Simulation summary

formula  functional  remark  result
rock-salt lanthanum bismuthide (100) on a fcc copper(111) substrate, coincidence cell 3  r2SCAN+rVV10  -  work of separation 1.69 J/m²; shortest distance across 2.68 Å; contact potential -1.20 eV
δ-NbN(100) on a bcc tungsten(100) substrate  r2SCAN+rVV10  -  work of separation 6.77 J/m²; shortest distance across 2.09 Å; contact potential -0.962 eV
trigonal silicon nitride (10-10) on a cubic silver chloride (110) substrate  r2SCAN+rVV10  -  work of separation 1.71 J/m²; shortest distance across 2.05 Å; interface dipole -0.643 eV
orthorhombic chromium monoboride (010) on a cubic germanium telluride (100) substrate  r2SCAN+rVV10  this method failed a lab check: work of separation  work of separation 2.23 J/m²
F-43m InP(111)A on P-3m1 CaCd2P2(0001), fit 2  r2SCAN+rVV10  -  work of separation 1.13 J/m²; shortest distance across 2.56 Å; interface dipole 0.648 eV
monoclinic bismuth disulfide (10-1) on a cubic barium stannate (100) substrate  r2SCAN+rVV10  -  work of separation 1.16 J/m²; shortest distance across 2.31 Å; interface dipole 1.19 eV
bcc lithium(110) on a monoclinic CuAl(001) substrate, coincidence cell 4  r2SCAN+rVV10  -  work of separation 2.06 J/m²; shortest distance across 2.38 Å; contact potential -1.25 eV
cubic strontium sulfide (100) on a tetragonal potassium uranate (001) substrate  r2SCAN+rVV10  -  work of separation 0.759 J/m²; shortest distance across 2.75 Å; interface dipole 1.85 eV